Task: estimate the PBEsol result for ZnCdBi8 (P-1).
Answer: theoretical density 9.524 g/cm³, nearest-neighbor distance averaged over all atoms 2.909 angstrom, cell length a 6.031 angstrom, b lattice parameter 6.510 angstrom, c lattice constant 8.366 angstrom and Bi-site bond distance averaged over the first neighbor shell 3.010 angstrom

Q: What does HSE06 give for Pb2ZrTiN4 (P4mm)?
A: The theoretical density is 8.301 g/cm³, the nearest-neighbor distance averaged over all atoms is 2.076 angstrom, the cell length a is 3.958 angstrom, the c lattice constant is 7.784 angstrom and the Pb-site bond distance averaged over the first neighbor shell is 3.010 angstrom.

Q: What does r2SCAN+D3(BJ) give for ZrSnS2Se2 (Cm)?
A: The theoretical density is 4.832 g/cm³, the nearest-neighbor distance averaged over all atoms is 2.584 angstrom, the cell length a is 13.69 angstrom, the b lattice parameter is 3.727 angstrom, the c lattice constant is 6.555 angstrom and the conventional unit cell angle β is 117.4 °.

Task: estimate the HSE06 result for MgGa2Se3Te (P1) (P1 ordering, 42% unlike pairs).
Answer: theoretical density 4.569 g/cm³, nearest-neighbor distance averaged over all atoms 2.474 angstrom, cell length a 6.923 angstrom, b lattice parameter 6.942 angstrom and c lattice constant 8.318 angstrom

Task: estimate the r2SCAN result for YGaN2 (P-3m1).
Answer: theoretical density 6.433 g/cm³, nearest-neighbor distance averaged over all atoms 2.279 angstrom, cell length a 3.260 angstrom, c lattice constant 15.71 angstrom and mean bond length between the Y site and its 6 nearest neighbours 2.369 angstrom

Task: estimate the r2SCAN result for Ti3Si5C8 (P3m1).
Answer: theoretical density 3.472 g/cm³, nearest-neighbor distance averaged over all atoms 1.916 angstrom, cell length a 3.161 angstrom, c lattice constant 21.01 angstrom and mean bond length between the Ti site and its 4 nearest neighbours 2.011 angstrom

Task: estimate the r2SCAN result for Fe2CrMn (Fm-3m) (remark: doubtful).
Answer: theoretical density 7.402 g/cm³, nearest-neighbor distance averaged over all atoms 2.516 angstrom, cell length a 5.811 angstrom and mean bond length between the Fe site and its 8 nearest neighbours 2.516 angstrom

Task: estimate the r2SCAN result for LiMnIrO6 (P-31c) (remark: doubtful).
Answer: theoretical density 6.109 g/cm³, nearest-neighbor distance averaged over all atoms 1.912 angstrom, cell length a 4.985 angstrom and c lattice constant 8.843 angstrom

Task: estimate the r2SCAN result for Cr5W4 (P-3m1).
Answer: theoretical density 13.66 g/cm³, nearest-neighbor distance averaged over all atoms 2.559 angstrom, cell length a 4.238 angstrom, c lattice constant 7.777 angstrom and mean bond length between the Cr site and its 8 nearest neighbours 2.588 angstrom

Task: estimate the r2SCAN result for Cu2Ga2SeTe3 (Amm2).
Answer: theoretical density 5.785 g/cm³, nearest-neighbor distance averaged over all atoms 2.520 angstrom, cell length a 8.419 angstrom, b lattice parameter 8.396 angstrom and c lattice constant 11.83 angstrom

Q: What does PBEsol give for YN2 (Fm-3m)?
A: The theoretical density is 4.794 g/cm³, the nearest-neighbor distance averaged over all atoms is 2.360 angstrom, the cell length a is 5.451 angstrom and the mean bond length between the Y site and its 8 nearest neighbours is 2.360 angstrom.

Q: What does r2SCAN give for Ti2RuNi2Ga5 (P4/mmm)?
A: The theoretical density is 8.002 g/cm³, the nearest-neighbor distance averaged over all atoms is 2.588 angstrom, the cell length a is 2.907 angstrom, the c lattice constant is 16.27 angstrom and the Ga-site bond distance averaged over the first neighbor shell is 2.738 angstrom.